DFT results

According to r2SCAN+rVV10, the CrB-type NiB(110)/rhombohedral AlF$_3$(11$\bar{2}$0) interface (remark: this method failed a lab check: work of separation) has a work of separation of 0.453 J/m². At the r2SCAN+rVV10 level, Fm-3m PbF2(110) on F-43m BeS(110) shows a work of separation of 0.966 J/m², a shortest distance across of 1.51 Å and an interface dipole of -1.73 eV. At the r2SCAN+rVV10 level, the monoclinic Al$_2$O$_3$(100)/cubic CaTe(100) interface shows a work of separation of 0.313 J/m², a shortest distance across of 2.92 Å and an interface dipole of -0.276 eV. At the r2SCAN+rVV10 level, P-3m1 MgI2(01-11) on I4/mmm Tb2O2Te(101) shows a work of separation of 0.692 J/m², a shortest distance across of 1.96 Å and an interface dipole of 1.95 eV. At the r2SCAN+rVV10 level, the fcc Al(100)/orthorhombic RuSb$_2$(010) interface, lattice match 4 (remark: this method failed a lab check: work of separation) shows a work of separation of 1.53 J/m². According to r2SCAN+rVV10, Fm-3m Cs2PbCl6(110) on Fm-3m PbSe(110) has a work of separation of 0.625 J/m², a shortest distance across of 2.80 Å and an interface dipole of 0.998 eV. According to r2SCAN+rVV10, the rhombohedral Y$_2$C(10$\bar{1}$4)/orthorhombic ScAlN$_2$(010) [wurtzite (10-10)] interface (remark: this method failed a lab check: work of separation) has a work of separation of 1.68 J/m². According to r2SCAN+rVV10, the hexagonal InN(10$\bar{1}$0)/cubic AgCl(100) interface has a work of separation of 1.07 J/m², a shortest distance across of 2.21 Å and an interface dipole of -0.0280 eV. At the r2SCAN+rVV10 level, the trigonal SrZn$_2$As$_2$(0001)/cubic ZnS(110) interface shows a work of separation of 0.639 J/m², a shortest distance across of 2.35 Å and an interface dipole of -0.498 eV. According to r2SCAN+rVV10, the fcc Al(110)/zircon-type NbBO$_4$(100) interface (remark: this method failed a lab check: work of separation) has a work of separation of 1.57 J/m². At the r2SCAN+rVV10 level, the cubic YB$_{12}$(111)/fcc Au(111) interface shows a work of separation of 2.62 J/m², a shortest distance across of 2.18 Å and a contact potential of -0.482 eV. At the r2SCAN+rVV10 level, the orthorhombic NiGe(101)/cubic Ge(111) interface (remark: this method failed a lab check: work of separation) shows a work of separation of 2.15 J/m².